## Cu3Au-type Pt₃Ti, Be-for-Pt substitution, 1 out of 24
r²SCAN+SOC results
substitution energy: 1.0 eV

## SbAsTe₃ in Pnma, orthorhombic, Pb-for-As substitution, 1 out of 8
r²SCAN+D3(BJ) results
lattice constant a: 10.32 Å
lattice constant b: 4.152 Å
lattice constant c: 14.88 Å
mean distance from the doped site to its 6 nearest neighbours: 3.122 Å
change in volume per atom: 1.333 %

## Nb₆CP₂ in C2/m, monoclinic, Ti-for-Nb substitution (14-fold site), 1 out of 18
r²SCAN results
lattice constant a: 10.42 Å
lattice constant b: 3.344 Å
lattice constant c: 7.822 Å
mean distance from the doped site to its nearest neighbour: 2.148 Å
change in volume per atom: -0.315 %

## Mo₃S₅Te in Cm, monoclinic
rVV10 results
mean electron mass: 0.71 m_e